Simulation summary

We ran r2SCAN on Pt3ZnPbSb in No. 11 and found that its calculated energy band gap is 0.0 eV.
We ran HSE06 on MgVSe2 in C2/m and found that its calculated energy band gap is 2.5 eV.
We ran HSE06 on Ge2Ga2Te5 in P-3m1 (+1% biaxial strain in the (0001) plane) and found that its calculated energy band gap is 0.0 eV.
When Au2Pb5 in No. 166 is calculated with r2SCAN+SOC, the calculated energy band gap is 0.0 eV.
We ran HSE06 on Mg2PbS3 in P-3m1 and found that its calculated energy band gap is 1.8 eV.
We ran LDA on Ni2Mo in No. 194 and found that its calculated energy band gap is 0.0 eV.
We ran PBEsol on NaRhS2 in No. 166 and found that its calculated energy band gap is 0.8 eV.
When Bi2O2Te in No. 139 is calculated with HSE06 (remark: doubtful), the calculated energy band gap is 0.4 eV.
When V7Zn in No. 139 is calculated with r2SCAN, the calculated energy band gap is 0.0 eV.
We ran r2SCANh on Pb3ZnSTe3 in No. 160 and found that its calculated energy band gap is 1.4 eV.
When Hg2Sn2STe3 in No. 47 is calculated with HSE12s, the calculated energy band gap is 0.0 eV.
We ran BEEF-vdW on Al3Se2 in R-3m and found that its calculated energy band gap is 0.0 eV.
We ran PBEsol0 on chalcopyrite CdSiAs2 in I-42d and found that its calculated energy band gap is 2.0 eV. When it is measured, the band gap is 1.6 eV.
We ran optB86b-vdW on C18H10Cl2N2O4 in No. 14 and found that its calculated energy band gap is 0.0 eV.
We ran HSE06 on PbCdSeTe in No. 115 and found that its calculated energy band gap is 1.2 eV.
We ran r2SCAN on Be2Cd3SSe4 in No. 119 and found that its calculated energy band gap is 1.5 eV.